First-principles data

formula; system; functional; remark; result
amorphous In-Zn mixed oxide with a molar In-to-Zn ratio of 1:3; "Zn atom (bonded to 5 O; to 4 O without the defect; 2.28 Å from the defect) at an O vacancy (charge +2; the missing O was bonded to 3 In and 1 Zn; nearest metals In at 2.0 Å, Zn at 2.3 Å, In at 2.4 Å, In at 2.7 Å and In at 3.5 Å)"; HSE06 on r2SCAN geometries; "such values missed their lab check; a learned potential made the glass; includes a lasting rearrangement of the glass"; C_Q(⁶⁷Zn) 10.9 MHz
amorphous In-Zn mixed oxide with a molar In-to-Zn ratio of 1:2; Zn atom (bonded to 4 O at 1.92 to 2.03 Å), defect-free, melt-quenched sample 4; r2SCAN with semicore states; "such values missed their lab check; a learned potential made the glass"; C_Q(⁶⁷Zn) 21.2 MHz
amorphous Ga-Zn oxide (Ga:Zn = 5:1); "Zn atom (bonded to 4 O; 3.65 Å from the defect) at interstitial H (charge +1; as a hydroxyl; nearest metals Ga at 2.4 Å, Ga at 2.5 Å, Ga at 2.9 Å, Ga at 3.0 Å and Ga at 3.0 Å)"; r2SCAN; "such values missed their lab check; a learned potential made the glass"; "C_Q(⁶⁷Zn) -20.5 MHz; η (EFG) 0.83"
amorphous Ga-Zn mixed oxide with a molar Ga-to-Zn ratio of 1:5; "Zn atom (with a share of the trapped electrons; neighbours O at 1.94, 2.07 and 2.16 Å; nearest metal Zn at 2.45 Å; 4.13 Å from the defect) at interstitial H (charge -1; as a hydroxyl; nearest metals Zn at 2.5 Å, Zn at 2.6 Å, Zn at 2.7 Å, Zn at 2.8 Å and Zn at 2.9 Å)"; r2SCAN; "such values missed their lab check; a learned potential made the glass; metals trap two of the electrons, and in HSE06 such forms are almost never as stable as charge +1; includes a lasting rearrangement of the glass; the sign means little, as η is near 1"; "C_Q(⁶⁷Zn) -21.7 MHz; η (EFG) 0.92"